Simulation summary

compound & space group & case & measured & functional & result \\
\hline
LaZnTl & P6$_{3}$/mmc & - & - & r²SCAN & compression modulus 59 GPa \\
Ba$_{3}$IrAu & P2$_{1}$/m & (001) slab & - & r²SCAN & surface energy per unit area 0.33 J/m² \\
Zn16Ta7SbN24 & Pm & - & - & r2SCANh & formation energy per atom -0.61 eV atom⁻¹ \\
Hf$_{5}$Zn$_{3}$ & P4/mmm & (110) slab, slab: large & - & RPBE & DFT-RPBE adsorption energy E$_{ads}$ of H -0.92 eV \\
scheelite-type LuVO$_{4}$ & I4$_{1}$/a & - & LuVO4 (zircon type, I41/amd): density 6.23 g/cm³ & r²SCAN & crystallographic density D$_{x}$ 7.05 g/cc; energy above the convex hull of competing phases 20 meV/atom; E$_{coh}$ 6.59 eV atom⁻¹ \\
Li$_{2}$CuAs & P6$_{3}$/mmc & - & - & r²SCAN & magnetic moment 0.00 Bohr magnetons per atom \\
TiIrSi & Pnma & single ytterbium impurity atom & - & r²SCAN & solution energy of Yb on the Ti site -0.97 eV; solution energy of Yb on the Ti site at saturation 0.62 eV; change in supercell volume on replacing one titanium atom with ytterbium 7.8 Å³ \\
Sr$_{3}$Ga$_{2}$O$_{6}$ & R$\bar{3}$c & - & - & HSEsol & formation energy per atom -2.56 eV atom⁻¹ \\
ZrSnO4 & P2/c & neutral O vacancy & - & r²SCAN & change in total cell magnetization due to one vacancy 0.00 μB \\
LiPdPt$_{6}$ & Fm$\bar{3}$m & (211) slab & - & r²SCAN & surface energy per unit area 1.90 J/m² \\
K3NaSe2 & P21/m & - & - & r2SCAN+rVV10 & magnetic moment 0.00 Bohr magnetons per atom \\
Zn$_{3}$Mo$_{2}$O$_{9}$ & P2$_{1}$/m & (101) slab & - & r²SCAN & ionisation energy 6.92 eV \\
IrSi$_{29}$N$_{40}$ & P1 & (100) slab & - & r²SCAN & surface energy per unit area 2.40 J/m² \\
CuBe$_{8}$Sn$_{4}$Si$_{3}$P$_{16}$ & I$\bar{4}$ & - & - & r²SCAN & volume 18.2 Å^3/atom \\
ScTaC & Pmmn & - & - & r²SCAN & crystallographic density D$_{x}$ 8.53 g/cc; energy above the convex hull of competing phases 6 meV/atom; E$_{coh}$ 7.14 eV atom⁻¹; DOS(E$_{F}$) 0.30 per eV per atom \\
SrSn$_{3}$Te$_{4}$ & R$\bar{3}$m & - & - & r2SCAN+rVV10 & magnetic moment 0.00 Bohr magnetons per atom \\